First-principles data

With HSE06, we obtain for In4GaN5 (space group P21) (remark: or more) a smallest HSE06 direct gap between the first and second conduction bands near the band edge of 3 eV. Calculations on In2CdGeN4 (space group Pmn2_1) (carriers: electrons) with HSE06 (remark: or more) yield a smallest HSE06 direct gap between the first and second conduction bands near the band edge of 3 eV.